| crystal | space group | case | theory | calculated Eg [eV] |
|---|---|---|---|---|
| MgHgS2 | Cm | (010) surface, 4.1 Å thick | DFT (PBEsol) | 2.18 |
| Zr2Ni2Li | P4/mbm | - | DFT (r2SCAN) | 0.00 |
| V5Al3 | I-4m2 | (100) surface, 7.4 Å film | hybrid DFT (HSE06) | 0.00 |
| LaIrSbO | P4/nmm | (100) surface, 8.4 Å thick | TM | 0.00 |
| YPt3As | I4mm | - | hybrid DFT (HSE06) | 0.00 |
| LaPdSn2 | Cmcm | - | rMS-RPBEl | 0.00 |
| TaTe4I | P-1 | - | HSE06+D3 | 0.74 |
| Ba2AuO4 | I4/mmm | (001) surface, 19.3 Å thick | hybrid DFT (HSE06) | 0.00 |
| MgSc3Ir2 | - | slab model of the (110) surface, film thickness ~9 Å, plane indexed on the ordered lattice, Rh replacing the outermost Ir atoms | HISS | 0.00 |
| Ba2Sr2O3 | Cmm2 | - | AM05 | 0.32 |
| Zr2B | R3m | (11-20) surface, 7.9 Å film | hybrid DFT (HSE06) | 0.00 |
| NaFeF3 | Pnma | - | hybrid DFT (HSE06) | 3.34 |